Computed values

Q: What does DFT (PBEsol) give for tetragonal AgAl4Si in I4_1/amd (remark: without LO-TO splitting)?
A: The highest zone-center phonon frequency is 331 cm⁻¹.